Relaxed structures from a DFT study of O on P's site at the Ga core of the Lomer edge dislocation in GaP (F-43m)

They can include metastable forms and reference structures, such as a clean host or a free molecule. Learned potentials proposed many of the starting structures, and made any amorphous part.

The defect in the dipole's cell (Ga280OP279, net moment 1 μB), relaxed in r2SCAN:
560
Lattice="19.1433 -19.3605 -1.9294 19.1434 19.3605 1.9258 0 0 15.4207" pbc="T T T"
P 13.884 -4.951 -0.067
Ga 19.167 -17.301 -0.003
P 17.373 -15.857 -0.004
P 21.184 -15.918 -0.003
Ga 19.657 -11.763 -0.004
Ga 23.492 -11.807 -0.003
Ga 15.908 -11.675 -0.007
Ga 12.145 -11.517 -0.005
P 25.489 -10.463 -0.002
P 21.594 -10.384 -0.004
P 10.207 -10.261 -0.006
P 14.075 -10.266 -0.007
P 17.814 -10.331 -0.007
Ga 8.335 -6.369 -0.03
Ga 12.126 -6.432 0.001
Ga 15.823 -6.26 -0.041
Ga 19.581 -6.216 -0.008
Ga 23.448 -6.205 -0.005
Ga 27.381 -6.136 -0.002
Ga 31.316 -6.137 -0.001
P 10.269 -5.101 -0.031
P 6.467 -5.026 0.008
P 17.634 -4.83 -0.009
P 21.456 -4.824 -0.006
P 25.353 -4.773 -0.003
P 33.341 -4.774 -0.003
P 29.348 -4.68 -0.002
Ga 8.93 -1.229 0
Ga 5.32 -0.789 0.003
Ga 15.099 -0.8 0.008
Ga 1.468 -0.713 0.001
Ga 18.941 -0.712 -0.004
Ga 22.831 -0.668 -0.004
Ga 35.866 -0.669 -0.005
Ga 26.773 -0.582 -0.005
Ga 31.923 -0.582 -0.005
Ga 11.332 -1.055 0.192
P 18.785 -18.646 1.925
Ga 21.394 -14.55 1.925
Ga 17.591 -14.502 1.923
P 23.405 -13.204 1.925
P 19.546 -13.129 1.922
P 15.836 -12.997 1.921
Ga 10.205 -8.969 1.919
Ga 14.071 -8.973 1.918
Ga 17.805 -8.975 1.908
Ga 21.597 -8.993 1.922
Ga 25.482 -9.03 1.925
P 8.296 -7.672 1.901
P 12.142 -7.712 1.923
P 15.92 -7.592 1.893
P 19.682 -7.584 1.919
P 23.528 -7.611 1.923
P 27.412 -7.575 1.926
Ga 10.218 -3.883 1.938
Ga 6.57 -3.716 1.934
Ga 13.856 -3.714 1.909
Ga 17.475 -3.482 1.926
Ga 21.291 -3.45 1.924
Ga 25.232 -3.372 1.925
Ga 33.468 -3.372 1.924
Ga 29.35 -3.24 1.924
P 8.459 -2.437 1.949
P 4.918 -2.126 1.931
P 15.505 -2.126 1.932
P 19.287 -2.06 1.924
P 23.147 -2.033 1.924
P 35.553 -2.033 1.923
P 27.156 -1.928 1.923
P 31.543 -1.929 1.923
Ga 7.86 1.835 1.937
Ga 12.536 1.832 1.947
Ga 3.884 2.015 1.93
Ga 16.526 2.01 1.926
Ga 20.389 2.06 1.924
Ga 24.161 2.121 1.923
Ga 34.538 2.121 1.922
Ga 27.698 2.562 1.923
Ga 31 2.562 1.921
P 10.207 2.986 1.933
P 5.993 3.33 1.928
P 14.411 3.317 1.922
P 18.368 3.438 1.925
P 22.183 3.505 1.924
P 25.755 3.766 1.922
P 32.943 3.765 1.921
P 29.349 4.111 1.922
Ga 8.269 7.416 1.93
Ga 12.145 7.418 1.931
Ga 16.062 7.551 1.929
Ga 19.897 7.594 1.926
Ga 23.652 7.693 1.924
Ga 27.412 7.846 1.921
P 10.206 8.878 1.929
P 14.067 8.897 1.929
P 17.96 8.973 1.927
P 21.739 9.026 1.926
P 25.487 9.104 1.923
Ga 23.688 13.047 1.927
Ga 19.965 13.14 1.926
Ga 16.103 13.153 1.927
P 18.09 14.534 1.926
P 21.908 14.521 1.925
P 11.974 -2.426 1.96
Ga 19.655 -11.758 3.846
Ga 15.91 -11.673 3.847
Ga 12.145 -11.512 3.847
P 10.206 -10.257 3.847
P 14.078 -10.264 3.845
P 17.812 -10.323 3.837
Ga 12.123 -6.421 3.848
Ga 15.871 -6.307 3.841
P 13.951 -5.021 3.836
P 30.468 1.287 3.849
Ga 25.657 5.086 3.85
Ga 33.043 5.085 3.848
Ga 29.35 5.355 3.849
P 27.418 6.566 3.849
P 31.282 6.565 3.848
Ga 25.508 10.411 3.839
Ga 19.166 -17.3 3.853
P 17.371 -15.857 3.851
P 21.182 -15.916 3.853
Ga 23.492 -11.807 3.853
P 25.49 -10.463 3.853
P 21.594 -10.383 3.85
Ga 8.296 -6.415 3.85
Ga 19.598 -6.22 3.851
Ga 23.457 -6.207 3.852
Ga 27.385 -6.137 3.853
Ga 31.317 -6.137 3.853
P 10.212 -5.164 3.855
P 6.462 -5.022 3.86
P 17.659 -4.84 3.85
P 21.472 -4.827 3.851
P 25.36 -4.774 3.852
P 33.34 -4.774 3.852
P 29.351 -4.679 3.852
Ga 8.988 -1.179 3.876
Ga 11.408 -1.164 3.9
Ga 5.315 -0.788 3.86
Ga 15.098 -0.787 3.861
Ga 1.462 -0.713 3.856
Ga 18.954 -0.711 3.854
Ga 22.839 -0.668 3.852
Ga 35.862 -0.669 3.851
Ga 26.778 -0.583 3.851
Ga 31.922 -0.582 3.851
P 7.419 0.519 3.861
P 12.992 0.518 3.869
P 3.516 0.67 3.857
P 16.897 0.669 3.854
P 20.774 0.717 3.853
P 24.652 0.796 3.851
P 34.049 0.795 3.85
P 28.231 1.287 3.851
Ga 10.208 4.457 3.865
Ga 6.152 4.715 3.858
Ga 14.254 4.707 3.858
Ga 18.16 4.806 3.854
Ga 21.967 4.861 3.852
P 8.248 5.967 3.857
P 12.165 5.967 3.858
P 16.146 6.147 3.854
P 20.008 6.228 3.853
P 23.722 6.368 3.851
Ga 10.206 10.324 3.857
Ga 14.073 10.329 3.857
Ga 17.953 10.361 3.856
Ga 21.735 10.364 3.854
P 16.024 11.747 3.855
P 23.616 11.737 3.855
P 12.143 11.785 3.856
P 19.868 11.769 3.854
Ga 18.267 15.909 3.854
Ga 22.089 15.877 3.855
P 20.273 17.297 3.854
P 18.787 -18.646 5.781
Ga 17.592 -14.501 5.778
Ga 21.393 -14.547 5.78
P 23.406 -13.204 5.782
P 19.544 -13.123 5.777
P 15.837 -12.995 5.776
Ga 10.207 -8.97 5.775
Ga 14.073 -8.975 5.774
Ga 17.825 -8.996 5.773
Ga 21.604 -8.995 5.779
Ga 25.486 -9.03 5.781
P 8.275 -7.704 5.777
P 12.144 -7.712 5.771
P 15.947 -7.625 5.768
P 19.691 -7.59 5.778
P 23.534 -7.613 5.78
P 27.414 -7.574 5.781
Ga 10.208 -3.882 5.78
Ga 6.573 -3.713 5.788
Ga 13.842 -3.713 5.765
Ga 17.474 -3.483 5.778
Ga 21.295 -3.451 5.779
Ga 25.235 -3.372 5.78
Ga 33.468 -3.372 5.779
Ga 29.351 -3.24 5.78
P 8.453 -2.43 5.795
P 11.963 -2.431 5.806
P 4.916 -2.127 5.786
P 15.501 -2.129 5.78
P 19.289 -2.063 5.779
P 23.15 -2.033 5.78
P 35.552 -2.033 5.779
P 27.158 -1.928 5.779
P 31.544 -1.929 5.779
Ga 7.857 1.836 5.79
Ga 12.548 1.841 5.798
Ga 3.882 2.017 5.785
Ga 16.53 2.015 5.784
Ga 20.393 2.063 5.781
Ga 24.163 2.122 5.779
Ga 34.537 2.121 5.778
Ga 27.699 2.563 5.779
Ga 31 2.563 5.777
P 10.206 2.984 5.789
P 5.989 3.331 5.786
P 14.421 3.326 5.79
P 18.373 3.441 5.783
P 22.187 3.508 5.781
P 25.757 3.767 5.778
P 32.943 3.767 5.777
P 29.35 4.112 5.777
Ga 8.269 7.414 5.786
Ga 12.145 7.413 5.787
Ga 16.057 7.54 5.788
Ga 19.897 7.593 5.782
Ga 23.655 7.698 5.774
Ga 27.411 7.848 5.775
P 10.207 8.876 5.785
P 14.066 8.894 5.785
P 17.955 8.967 5.784
P 21.738 9.026 5.782
P 25.49 9.112 5.768
Ga 19.96 13.138 5.782
Ga 23.685 13.052 5.782
Ga 16.1 13.153 5.783
P 18.086 14.533 5.782
P 21.899 14.52 5.782
Ga 19.169 -17.299 7.708
P 17.374 -15.856 7.706
P 21.186 -15.917 7.708
Ga 19.657 -11.76 7.708
Ga 23.492 -11.806 7.709
Ga 15.911 -11.674 7.704
Ga 12.146 -11.513 7.705
P 25.49 -10.462 7.709
P 21.595 -10.383 7.708
P 10.205 -10.26 7.702
P 14.078 -10.266 7.701
P 17.815 -10.327 7.708
Ga 8.295 -6.417 7.707
Ga 12.126 -6.425 7.697
Ga 15.879 -6.314 7.698
Ga 19.599 -6.221 7.705
Ga 23.458 -6.207 7.707
Ga 27.385 -6.137 7.708
Ga 31.317 -6.137 7.709
P 10.213 -5.172 7.697
P 6.467 -5.019 7.718
P 13.96 -5.034 7.683
P 17.661 -4.841 7.704
P 21.473 -4.827 7.706
P 25.361 -4.774 7.708
P 33.341 -4.774 7.707
P 29.351 -4.679 7.708
Ga 8.998 -1.184 7.72
Ga 11.417 -1.18 7.738
Ga 5.322 -0.786 7.712
Ga 15.098 -0.793 7.709
Ga 1.465 -0.712 7.711
Ga 18.953 -0.711 7.707
Ga 22.84 -0.668 7.707
Ga 35.864 -0.668 7.706
Ga 26.778 -0.582 7.707
Ga 31.922 -0.582 7.707
P 7.428 0.516 7.716
P 12.994 0.509 7.72
P 3.52 0.669 7.712
P 16.896 0.667 7.709
P 20.774 0.716 7.708
P 24.652 0.796 7.707
P 34.05 0.795 7.706
P 28.231 1.287 7.706
P 30.469 1.287 7.704
Ga 10.209 4.452 7.716
Ga 6.153 4.714 7.715
Ga 14.248 4.694 7.73
Ga 18.16 4.807 7.712
Ga 21.969 4.866 7.707
Ga 25.657 5.088 7.706
Ga 33.043 5.088 7.703
Ga 29.35 5.358 7.704
P 8.248 5.965 7.715
P 12.164 5.964 7.717
P 16.141 6.141 7.721
P 20.008 6.229 7.71
P 23.725 6.375 7.705
P 27.417 6.568 7.703
P 31.282 6.569 7.702
Ga 10.207 10.324 7.711
Ga 14.072 10.329 7.712
Ga 17.953 10.362 7.71
Ga 21.734 10.367 7.709
Ga 25.491 10.392 7.705
P 16.024 11.747 7.71
P 23.615 11.739 7.711
P 12.144 11.785 7.711
P 19.865 11.769 7.71
Ga 18.266 15.909 7.709
Ga 22.087 15.878 7.71
P 20.271 17.297 7.71
P 18.796 -18.647 9.635
Ga 17.592 -14.501 9.634
Ga 21.396 -14.549 9.635
P 23.407 -13.203 9.636
P 19.547 -13.128 9.635
P 15.837 -12.996 9.632
Ga 10.204 -8.975 9.63
Ga 14.072 -8.978 9.629
Ga 17.814 -8.985 9.638
Ga 21.599 -8.992 9.636
Ga 25.483 -9.029 9.636
P 8.287 -7.689 9.646
P 12.141 -7.722 9.619
P 15.931 -7.609 9.64
P 19.684 -7.586 9.636
P 23.53 -7.611 9.636
P 27.412 -7.574 9.636
Ga 10.226 -3.894 9.616
Ga 6.59 -3.706 9.645
Ga 13.854 -3.731 9.603
Ga 17.472 -3.481 9.629
Ga 21.292 -3.45 9.633
Ga 25.233 -3.371 9.635
Ga 33.47 -3.372 9.635
Ga 29.351 -3.239 9.635
P 4.929 -2.125 9.64
P 15.501 -2.133 9.633
P 19.288 -2.063 9.634
P 23.148 -2.033 9.635
P 35.556 -2.033 9.634
P 27.157 -1.928 9.635
P 31.545 -1.929 9.635
Ga 7.874 1.834 9.641
Ga 3.889 2.016 9.639
Ga 16.523 2.011 9.637
Ga 20.389 2.062 9.636
Ga 24.161 2.122 9.635
Ga 34.539 2.123 9.633
Ga 27.699 2.563 9.634
Ga 31.001 2.563 9.632
P 10.207 2.976 9.646
P 5.998 3.325 9.644
P 18.368 3.439 9.638
P 22.184 3.507 9.635
P 25.756 3.767 9.634
P 32.944 3.767 9.631
P 29.35 4.113 9.631
Ga 8.269 7.416 9.64
Ga 12.144 7.417 9.641
Ga 16.062 7.55 9.64
Ga 19.898 7.595 9.637
Ga 23.653 7.695 9.637
Ga 27.41 7.846 9.631
P 10.206 8.878 9.64
P 14.067 8.897 9.64
P 17.959 8.973 9.639
P 21.739 9.027 9.637
P 25.487 9.107 9.638
Ga 19.962 13.139 9.637
Ga 23.689 13.055 9.639
Ga 16.102 13.153 9.638
P 18.087 14.534 9.638
P 21.902 14.521 9.638
P 8.48 -2.43 9.653
P 11.985 -2.445 9.665
Ga 12.524 1.774 9.671
P 14.395 3.291 9.665
Ga 12.122 -6.443 11.542
Ga 19.17 -17.3 11.562
P 17.374 -15.857 11.561
P 21.188 -15.918 11.562
Ga 19.657 -11.762 11.562
Ga 23.492 -11.806 11.563
Ga 15.909 -11.675 11.56
Ga 12.145 -11.516 11.56
P 25.489 -10.462 11.564
P 21.594 -10.383 11.563
P 10.207 -10.26 11.56
P 14.076 -10.266 11.558
P 17.814 -10.33 11.562
Ga 8.314 -6.396 11.578
Ga 15.849 -6.289 11.573
Ga 19.585 -6.216 11.564
Ga 23.45 -6.205 11.564
Ga 27.381 -6.136 11.564
Ga 31.316 -6.137 11.564
P 10.242 -5.144 11.563
P 6.47 -5.022 11.568
P 13.914 -5.003 11.554
P 17.639 -4.833 11.561
P 21.459 -4.824 11.563
P 25.354 -4.773 11.563
P 33.342 -4.774 11.563
P 29.349 -4.68 11.562
Ga 9.042 -1.219 11.597
Ga 5.352 -0.787 11.564
Ga 15.099 -0.781 11.553
Ga 1.479 -0.712 11.566
Ga 18.945 -0.711 11.56
Ga 22.833 -0.668 11.562
Ga 35.87 -0.668 11.561
Ga 26.774 -0.582 11.562
Ga 31.925 -0.582 11.562
P 12.971 0.425 11.627
P 7.482 0.502 11.571
P 3.542 0.665 11.567
P 16.897 0.669 11.564
P 20.768 0.714 11.564
P 24.648 0.795 11.562
P 34.054 0.795 11.56
P 28.231 1.286 11.561
P 30.469 1.286 11.559
Ga 10.209 4.457 11.566
Ga 6.154 4.716 11.566
Ga 14.256 4.711 11.568
Ga 18.16 4.808 11.564
Ga 21.967 4.863 11.563
Ga 25.657 5.087 11.561
Ga 33.043 5.086 11.559
Ga 29.35 5.356 11.559
P 8.249 5.968 11.568
P 12.165 5.968 11.568
P 16.147 6.151 11.567
P 20.008 6.229 11.564
P 23.723 6.37 11.563
P 27.418 6.567 11.56
P 31.283 6.566 11.557
Ga 10.206 10.326 11.567
Ga 14.073 10.331 11.567
Ga 17.955 10.364 11.566
Ga 21.736 10.366 11.565
Ga 25.5 10.401 11.568
P 16.025 11.748 11.566
P 23.617 11.738 11.566
P 12.144 11.786 11.566
P 19.869 11.771 11.566
Ga 18.27 15.91 11.565
Ga 22.096 15.879 11.565
P 20.279 17.298 11.565
Ga 11.472 -1.37 11.709
O 11.922 -2.671 13.256
Ga 13.593 -3.612 13.415
P 18.789 -18.647 13.49
Ga 21.396 -14.55 13.49
Ga 17.592 -14.502 13.489
P 23.407 -13.204 13.49
P 19.547 -13.129 13.489
P 15.836 -12.997 13.487
Ga 10.21 -8.974 13.488
Ga 14.066 -8.978 13.486
Ga 17.817 -8.989 13.489
Ga 21.599 -8.993 13.49
Ga 25.483 -9.029 13.491
P 8.287 -7.696 13.492
P 12.142 -7.71 13.485
P 15.932 -7.617 13.486
P 19.684 -7.587 13.489
P 23.529 -7.611 13.49
P 27.412 -7.574 13.491
Ga 10.365 -3.805 13.455
Ga 6.607 -3.736 13.503
Ga 17.377 -3.485 13.486
Ga 21.251 -3.448 13.489
Ga 25.216 -3.372 13.49
Ga 33.472 -3.372 13.49
Ga 29.346 -3.24 13.49
P 8.52 -2.468 13.502
P 4.964 -2.129 13.493
P 15.352 -2.125 13.483
P 19.214 -2.068 13.488
P 23.118 -2.035 13.49
P 35.562 -2.034 13.489
P 27.144 -1.93 13.489
P 31.545 -1.929 13.489
Ga 7.874 1.841 13.49
Ga 12.544 1.841 13.488
Ga 3.89 2.016 13.493
Ga 16.527 2.016 13.489
Ga 20.39 2.062 13.49
Ga 24.162 2.122 13.489
Ga 34.539 2.121 13.488
Ga 27.699 2.563 13.488
Ga 31 2.562 13.486
P 10.212 2.988 13.498
P 5.999 3.328 13.493
P 14.417 3.324 13.495
P 18.371 3.441 13.492
P 22.184 3.506 13.49
P 25.756 3.767 13.488
P 32.944 3.765 13.486
P 29.35 4.111 13.487
Ga 8.269 7.417 13.495
Ga 12.144 7.418 13.495
Ga 16.062 7.551 13.494
Ga 19.897 7.595 13.492
Ga 23.652 7.694 13.491
Ga 27.412 7.846 13.488
P 10.206 8.879 13.495
P 14.067 8.898 13.495
P 17.959 8.973 13.493
P 21.739 9.026 13.492
P 25.487 9.104 13.492
Ga 19.965 13.141 13.493
Ga 23.69 13.051 13.493
Ga 16.103 13.154 13.493
P 18.091 14.534 13.492
P 21.908 14.522 13.493
P 7.431 0.524 15.42
P 13.003 0.497 15.402
P 3.523 0.67 15.421
P 16.887 0.666 15.414
P 20.765 0.713 15.416
P 24.646 0.795 15.416
P 34.051 0.795 15.415
P 28.23 1.285 15.416
P 30.468 1.285 15.414
Ga 10.211 4.46 15.426
Ga 6.154 4.715 15.421
Ga 14.256 4.715 15.421
Ga 18.161 4.809 15.42
Ga 21.967 4.862 15.418
Ga 25.657 5.086 15.416
Ga 33.043 5.084 15.414
Ga 29.35 5.355 15.415
P 8.249 5.968 15.423
P 12.166 5.971 15.424
P 16.148 6.152 15.422
P 20.008 6.229 15.419
P 23.723 6.369 15.418
P 27.418 6.565 15.415
P 31.282 6.565 15.413
Ga 10.206 10.326 15.422
Ga 14.072 10.331 15.422
Ga 17.955 10.364 15.421
Ga 21.735 10.365 15.419
Ga 25.498 10.398 15.419
P 16.025 11.748 15.421
P 23.616 11.737 15.419
P 12.143 11.786 15.421
P 19.868 11.77 15.42
Ga 18.278 15.91 15.419
Ga 22.116 15.879 15.419
P 20.293 17.296 15.419
